Simulation summary

Sc2CuAl3 in Cm, on the lattice of Y2CuAl3 by DFT-PBEsol => λep 0.562, 300 K electron mean free path 3.086 nm
CdSbP in C2 by DFT-r2SCAN => mean atomic volume 26.9 Å³ per atom